Simulation summary

Compound, Symmetry, System, Functional, E_surf [J/m2]
(100) Sc3MgRu2 surface, No. 123, terminated by half a layer of Sc over MgRu2, r²SCAN, 1.66
(101) EuRu2Ge2 surface, No. 139, terminated by half a layer of Eu over Ru, r²SCAN, 1.87
beryllium sulphide (BeS), No. 136, "(110) facet, terminated by half a layer of Be2S2 over Be", r²SCAN, 0.58
(10-10) Y10Sn3Sb3 surface, No. 189, terminated by SnSb over 2 Y, r²SCAN, 1.05